Calculated properties

We ran r2SCAN+U shifted to the HSE06 gap on Rb3Pb2MnF9 (rubidium lead manganese fluoride) (#164) and found that its refractive index at long wavelengths is 1.61, its electronic permittivity is 2.60, its refractive index at 589 nm is 1.64, its birefringence at long wavelengths is 0.003, its birefringence at 589 nm is 0.003 and its Abbe number is 30.